* silver(I) phosphide in Pmm2, orthorhombic: LDA DOS within ~0.2 eV of E_F 0.305 states/eV per atom
* ScSi2NbO8 in I-4m2, tetragonal: r2SCAN density 4.280 g/cm^3, mean nearest-neighbor separation 1.698 Å, cell parameter a 6.496 Å, cell parameter along the c axis 5.921 Å, mean bond length between the Sc site and its 8 nearest neighbours 2.198 Å
* barium monoferrite (BaFe2S4) in I4/m, tetragonal, +2% uniaxial strain along [100]: r2SCAN net magnetization 0.0 μ_B/atom
* ZrMoS4, free-standing 2D crystal: r2SCAN (remark: doubtful: it includes the strain energy of another functional's geometry) ΔH_f -1.2 eV/atom